First-principles data

* Mo$_3$SiGe$_5$ [C2]: MACE-MPA-0 (machine-learned potential) G$_{VRH}$ 111.1 GPa, E$_{Hill}$ 277.9 GPa, highest Γ-point phonon frequency of the simulation cell 305.5 cm^-1, MoSi$_2$–MoGe$_2$ mixing energy (P6222 endmembers as reference) 18.68 meV per atom, polycrystalline Poisson's ratio ν (Hill average) 0.251, polycrystalline longitudinal sound velocity 6.344 km/s
* SnCd$_5$Se$_5$Te [P3m1], constrained to the SnGe$_5$Se$_5$Te lattice: r2SCAN meta-GGA DOS within ~0.4 eV of E$_F$ 0.126 states/eV per atom
* CaMgAg$_2$ [C2/m]: HSE06 hybrid DFT calculated band gap 0.00 eV
* BaNaMg$_2$In$_2$ [P$\bar{3}$m1]: HSE06 hybrid DFT lowest zone-centre optic mode frequency (negative when imaginary) 54.23 cm^-1